Computed values

According to HSE06 on r²SCAN geometries, an O atom (neighbours Zn at 1.87 Å (which has 3 O), In at 2.15 Å (5 O), In at 2.16 Å (4 O), Zn at 2.40 Å (5 O); 3.57 Å from the defect) at an O vacancy (charge +1; the missing O was bonded to 1 In, 1 Ga and 1 Zn; nearest metals In at 2.0 Å, Zn at 2.0 Å, Ga at 2.6 Å, Ga at 3.2 Å and In at 3.8 Å) in amorphous InGaZnO4 generated with a cooling rate of 3 K/ps (remark: not checked against measurements; a learned potential made the glass; it may ionize in a larger cell; this form is never the stable one in HSE06) has an isotropic ¹⁷O hyperfine coupling of -49.7 MHz, a principal ¹⁷O hyperfine value (smallest in size) of -44.2 MHz, a principal ¹⁷O hyperfine value (middle in size) of -44.3 MHz and a principal ¹⁷O hyperfine value (largest in size) of -60.4 MHz.